DFT results

tetragonal Ca2Sn2SeS3 [I4/mmm, #139]
functional: WC
enthalpy of formation: -1.32 eV atom⁻¹